First-principles data

When a surface Cu atom (bonded to 9 Cu, and to C of the adsorbate; level with the adsorbate-free surface's top heavy atom; one of 3 alike) beside reacted W(CO)6 (split into C5O5W (on Cu) and CO (on Cu)) on bare Cu(111) surface (coverage 1.14 per nm²) is calculated with r2SCAN on r2SCAN+rVV10 geometries (remark: other products may be lower), the Bader charge of Cu (ground state) is 0.10 e, the Bader charge of Cu (with the core hole, counting its charge) is 0.57 e and the range of the initial-state Cu 2p3/2 shifts over the like atoms (highest less lowest) is 0.09 eV.